{"formula": "O adatom on clean Co(0001)", "case": "coverage 1.19 per nm²", "xc": "rev-vdW-DF2", "remark": "the same calculation in r2SCAN+rVV10 missed its lab check", "adsorbate binding energy Eb (more negative = stronger binding) [eV]": -5.83, "adsorption energy referenced to half a gas-phase O₂ molecule [eV]": -2.74}
{"formula": "TaCl₅/a-Si₃N₄ (4.3 NH₂ nm⁻², 4.3 NH nm⁻²)", "case": "coverage 0.86 per nm², intact", "xc": "RPBE-D3//r2SCAN+rVV10", "remark": "not checked against measurements; one small patch, and a learned potential made the glass; the surface is metastable, as it has a lower form; a bond of the surface opens", "adsorbate binding energy Eb (more negative = stronger binding) [eV]": -1.93}
{"formula": "PH3 adsorbed on Ru/Si-terminated CsCl-type RuSi(110)", "xc": "optB88-vdW//rev-vdW-DF2", "remark": "the same calculation in rev-vdW-DF2 missed its lab check; some starts fell apart, so it may be short-lived", "adsorption energy ΔE_ads (exothermic negative) [eV]": -1.41}
{"formula": "MoCl4 adsorbed on Mo(110) precovered with 5.3 Cl per nm²", "case": "1.12 nm² cell", "xc": "rev-vdW-DF2", "remark": "this method missed its lab check on clean surfaces; the layer rearranges into a higher form than its reference, and a lower one may exist; it may split as it lands", "adsorption energy ΔE_ads (exothermic negative) [eV]": -4.21}
{"formula": "pyridine adsorbed on Si(111), with one H on each top Si atom", "case": "coverage 0.87 per nm², intact", "xc": "RPA+rSE@PBEsol//r2SCAN+rVV10", "remark": "not checked against measurements", "adsorbate binding energy Eb (more negative = stronger binding) [eV]": -0.29}
{"formula": "Mo(NtBu)2(NMe2)2 adsorbed on dried amorphous SiO2, with strained, exposed Si and 1.4 free OH per nm²", "case": "coverage 0.34 per nm², intact", "xc": "HSE06-D3//r2SCAN+rVV10", "remark": "the same calculation in r2SCAN+rVV10 missed its lab check; one small patch, and a learned potential made the glass; the surface is metastable, as it has a lower form", "adsorbate binding energy Eb (more negative = stronger binding) [eV]": -3.32}
{"formula": "PhSH adsorbed on 4H-SiC(0001), with one OH on each top Si atom", "case": "coverage 1.02 per nm², intact", "xc": "ωB97M-V//r2SCAN+rVV10", "remark": "not checked against measurements; an idealized termination", "adsorbate binding energy Eb (more negative = stronger binding) [eV]": -0.67}
{"formula": "Ti(OMe)4 adsorbed on bare α-Al2O3(0001)", "case": "coverage 0.73 per nm², intact", "xc": "ωB97M-V//r2SCAN+rVV10", "remark": "not checked against measurements; counts from the monomer, though the vapour can be largely dimers", "adsorbate binding energy Eb (more negative = stronger binding) [eV]": -5.38}
{"formula": "Zr(NMe2)4 adsorbed on bare NiSi(010), in the setting Pnma, whose b is the shortest axis", "case": "coverage 0.44 per nm², intact", "xc": "vdW-DF2", "remark": "not checked against measurements; partly dissociated, with a bond stretched by over 18%; the thin slab distorts; the surface is metastable, as it has a lower form", "adsorbate binding energy Eb (more negative = stronger binding) [eV]": -1.98}
{"formula": "Hf(NMe2)4 adsorbed on hydroxylated wurtzite ZnO(10-10), with 3.0 terminal OH, 3.0 bridging OH and 3.0 H2O per nm²", "case": "coverage 0.75 per nm², intact", "xc": "HSE06-D3//r2SCAN+rVV10", "remark": "not checked against measurements; at best metastable, as a reacted form is lower in r2SCAN+rVV10", "adsorbate binding energy Eb (more negative = stronger binding) [eV]": -1.50}
{"formula": "Al(iPr-amd)(C2H5)2 adsorbed on Al/Ni-terminated NiAl(110)", "case": "iPr-amd: N,N'-diisopropylacetamidinate", "xc": "RPBE//rev-vdW-DF2", "remark": "the same calculation in rev-vdW-DF2 missed its lab check", "adsorption energy ΔE_ads (exothermic negative) [eV]": 0.42, "formation energy ΔEf with respect to solid aluminum and gaseous CH₄, NH₃ and H₂ [eV]": 10.99}
{"formula": "Si(nPr)(OMe)3 adsorbed on Si0.5Ge0.5(100)-(2×1), with one H on each dimer atom", "case": "coverage 0.41 per nm², intact", "xc": "ωB97M-V//r2SCAN+rVV10", "remark": "not checked against measurements; one random arrangement of the alloy", "adsorbate binding energy Eb (more negative = stronger binding) [eV]": -0.60}
{"formula": "cyclo[CH(SiCl3)CHCHCHCH] adsorbed on Ni-terminated δ-Ni2Si(100) (axes b < a < c)", "xc": "r2SCAN+rVV10//rev-vdW-DF2", "remark": "the same calculation in rev-vdW-DF2 missed its lab check", "adsorption energy ΔE_ads (exothermic negative) [eV]": -2.46, "formation energy (gas-phase reference states: HCl, SiH₄, CH₄, H₂) [eV]": 1.62}
{"formula": "MoO2Cl2 adsorbed on fluorinated monoclinic ZrO2(-111), with 18.0 F per nm²", "case": "coverage 0.75 per nm², intact", "xc": "r2SCAN+rVV10", "remark": "not checked against measurements; the surface is metastable, as it has a lower form; a bond of the surface opens", "adsorbate binding energy Eb (more negative = stronger binding) [eV]": -1.05}
{"formula": "Cl adatom on the Rh(111) surface with an initial Cl areal density of 4.0 nm⁻²", "case": "1.01 nm² cell", "xc": "r2SCAN+rVV10//rev-vdW-DF2", "remark": "the same calculation in rev-vdW-DF2 missed its lab check on clean surfaces; the slab's lower magnetic state isn't used", "adsorption energy ΔE_ads (exothermic negative) [eV]": -3.41, "ΔE_ads relative to the clean surface (positive = weaker adsorption) [eV]": 0.40}
{"formula": "octafluorocyclobutane adsorbed on bare Pt(111)", "case": "coverage 0.94 per nm², intact", "xc": "r2SCAN+rVV10", "remark": "this method missed its lab check", "adsorbate binding energy Eb (more negative = stronger binding) [eV]": -0.48}